DFT results

intermetallic Ti2VNi3 (R-3m, #166), uniaxially strained by -2% along [1-100] / MEAM (force field) / V/N: 13.7 Å^3/atom
Co2NiSn (P4/mmm) / MACE-MPA-0 (machine-learned potential) (remark: doubtful: it relaxed to a cell whose proportions differ from the given one's by over 8%) / V/N: 12.9 Å^3/atom
ordered Mo0.75W0.25Se2 (Pm, #6) / r2SCAN+D3(BJ) / V/N: 20.5 Å^3/atom
ordered AlZrTe0.5Se0.5 (P4mm, #99), (110) biaxial strain, ε = +1% / GGA-PBEsol / V/N: 21.5 Å^3/atom